Calculated properties

Cs₂AcPuS₄ (P2/m, monoclinic) | r2SCAN+rVV10 | mean Bader charge (Cs) 0.79 e | mean Bader charge (Ac) 2.05 e | mean Bader charge (Pu) 1.85 e | mean Bader charge (S) -1.37 e